r2SCAN+rVV10 run on rhombohedral TaZr4Hf3N8 [R-3m], Pb_Zr (site 1 of 2), sublattice concentration 1/8 finished: ΔE_sub = 6.37 eV
r2SCAN+D3(BJ) run on Y4SnSiS2 [I-4m2] finished: average volume per atom = 24.3 Å3/atom